First-principles data

Y6SiAs2Se3 (#12) was studied in r²SCAN, where its states at the Fermi level equals 0.28 per eV per atom.

VMoMn4 (C2) was studied in r²SCAN, where its states at the Fermi level equals 0.76 per eV per atom.

Au2Ti (#139) was studied in r²SCAN, where its states at the Fermi level equals 0.41 per eV per atom.

Rh3MgGe7 (#167) was studied in r²SCAN, where its states at the Fermi level equals 0.22 per eV per atom.